tetragonal Sr₂MgRh₃As₄ (P4̄m2) by r2SCAN -> wavelength of the dip in reflectivity 440 nm, reflectance at the dip 20 %
Zr4Ni2N (Fd-3m) by r2SCAN -> wavelength of the dip in reflectivity 550 nm, reflectance at the dip 45 %
orthorhombic CuAgIn₂ (Imm2) by r2SCAN -> wavelength of the dip in reflectivity 640 nm, reflectance at the dip 71 %
tetragonal Sc₅CBi₂Sb (P4/mmm) by r2SCAN -> wavelength of the dip in reflectivity 580 nm, reflectance at the dip 39 %
tetragonal RbBaAg₂Te₄ (I4mm) by r2SCAN+rVV10 -> wavelength of the dip in reflectivity 550 nm, reflectance at the dip 12 %
Tl3Pb4 (I4/mmm) by r2SCAN -> wavelength of the dip in reflectivity 700 nm, reflectance at the dip 69 %
tetragonal ZrNi₂Ga₅ (I4/mmm) by r2SCAN -> wavelength of the dip in reflectivity 400 nm, reflectance at the dip 49 %
ErRh3Si2 (P6/mmm) by r2SCAN -> wavelength of the dip in reflectivity 420 nm, reflectance at the dip 36 %